[r2SCAN+rVV10] Pca2₁ Hf₀.₅Zr₀.₅O₂ with 3.12% Ba on cation sites, compensated by vacancies on 1.56% of O sites, (111) film at -1% biaxial strain, one quasi-random Zr16Hf15BaO63 cell: mean Bader charge of Ba = 1.53 e, mean Bader charge of Hf = 2.72 e, mean Bader charge of Zr = 2.68 e, mean Bader charge of O = -1.35 e
[r2SCAN+rVV10] tetragonal (P42/nmc) HfO2 with Ba on 6.25% of the cation sites and Mo on 6.25% of the cation sites, stress-free, one quasi-random Hf28Ba2Mo2O64 cell (remark: the tetragonal cell is distorted, and is tetragonal only on average): mean Bader charge of Ba = 1.55 e, mean Bader charge of Hf = 2.73 e, mean Bader charge of Mo = 2.81 e, mean Bader charge of O = -1.33 e